Simulation summary

| Compound | Symmetry | System | Functional | Result |
|---|---|---|---|---|
| ScIrGa | P-6m2 | - | HSEsol+SOC | minimum optical phonon frequency ω_min at the Γ point (imaginary modes negative) 102.0 cm^-1 |
| Ga2MoWO8F2 | P-4m2 | under uniaxial strain of -0.8% in the [100] direction | PBEsol | minimum optical phonon frequency ω_min at the Γ point (imaginary modes negative) -75.99 cm^-1 |
| GaHBr | C2/m | - | PBEsol | minimum optical phonon frequency ω_min at the Γ point (imaginary modes negative) -111.8 cm^-1; mean high-frequency relative permittivity 4.873; zero-frequency electronic refractive index (directional average) 2.208 |
| HfTaCu | I4mm | - | PBEsol | minimum optical phonon frequency ω_min at the Γ point (imaginary modes negative) 116.0 cm^-1 |
| LiMgZrAu | F-43m | - | PBEsol | minimum optical phonon frequency ω_min at the Γ point (imaginary modes negative) 145.6 cm^-1; κl,avg (300 K) 8.999 W m⁻¹ K⁻¹; direction-averaged lattice contribution to the thermal conductivity at 300 K with every element isotopically pure 9.177 W m⁻¹ K⁻¹ |
| Ta4Ru3Al | P4/mmm | - | PBEsol | minimum optical phonon frequency ω_min at the Γ point (imaginary modes negative) 51.16 cm^-1 |
| KS (dipotassium disulfide) | P-6m2 | - | PBEsol | minimum optical phonon frequency ω_min at the Γ point (imaginary modes negative) 105.2 cm^-1; κl,avg (300 K) 1.098 W m⁻¹ K⁻¹; lattice thermal conductivity perpendicular to the c axis at 300 K 1.238 W m⁻¹ K⁻¹; direction-averaged lattice contribution to the thermal conductivity at 300 K with every element isotopically pure 1.100 W m⁻¹ K⁻¹ |
| orthorhombic dicadmium stannate | - | sheared by +3.6% between the [001] and [010] axes | HSE06 | minimum optical phonon frequency ω_min at the Γ point (imaginary modes negative) 76.16 cm^-1 |